With Stillinger-Weber (force field), we obtain for Hg3SSeTe (P3m1) a volume per atom of 28.7 A^3/atom.